Simulation summary

the Ti-Rh-Al compound Ti2RhAl3 (Pmm2, No. 25) was studied in LDA (remark: doubtful: it includes the strain energy of another functional's geometry), where its formation energy equals -0.55 eV/atom.
Within PET-OMAD-S (machine-learned potential), Cd6Se5Te (R3, No. 146) is found to have a formation energy of -0.53 eV/atom.
Measurements on TiO2 (phase not stated) find a formation enthalpy of -939.7 kJ/mol, or -3.246 eV/atom (298.15 K). Within GGA-PBE, TiO2 (P42/nmc) is found to have a formation energy of -2.91 eV/atom.
Within PET-MAD-S 1.6+D3(BJ) (machine-learned potential), Y5AlN6 (P-6m2) is found to have a formation energy of -1.75 eV/atom.
indium gallium selenide (In3GaSe4) (P3m1, No. 156) was studied in PBE+D3(BJ), where its formation energy equals -0.48 eV/atom.
Bi5Sb3Te12 (Pm, No. 6) was studied in GGA-PBEsol, where its formation energy equals -0.13 eV/atom.
Na2CoAlF7 (Imma) was studied in PBE+U, where its formation energy equals -3.18 eV/atom.
Within GGA-PBE, Cd6SSe4Te (P3m1, No. 156) is found to have a formation energy of -0.59 eV/atom.
Within GGA-PBEsol, the Co-Pd compound Co3Pd (R-3m, No. 166) is found to have a formation energy of 0.10 eV/atom.
Within GGA-PBE, potassium tantalum niobium sulfide (K2TaNbS6) (Fm-3m, No. 225) is found to have a formation energy of -0.97 eV/atom.
Within SevenNet-l3i5 (machine-learned potential), hafnium niobium carbide (Hf5Nb3C8) (P4mm, No. 99) is found to have a formation energy of -0.84 eV/atom.
Within GGA-PBE, ZnSiN2 (zinc silicon nitride) (R3m, No. 160) (remark: doubtful: it includes the strain energy of another functional's geometry) is found to have a formation energy of -0.46 eV/atom.